Q: What does optB88-vdW give for a sheet of InGaSe2 (remark: doubtful)?
A: The electron affinity (EA) is 4.6 eV.

Q: What does DFT-PBE give for Co₂Zr₄B in Fd3̄m, no. 227?
A: The highest spin magnetic moment among all atomic sites is 0.000 μB.

Q: What does DFT-PBEsol give for SnSi₂O₆ in C2, no. 5 (+2.4% (100) biaxial strain)?
A: The m_e* is 0.58 m_0.

Task: estimate the DFT-PBEsol result for Li2TiWO6 in P4/m.
Answer: ρ 5.397 g cm⁻³, average nearest-neighbour interatomic distance 1.984 angstrom, lattice parameter a 5.250 angstrom, cell parameter along the c axis 3.813 angstrom and avg. NN distance at the Ti site (6 neighbors) 1.947 angstrom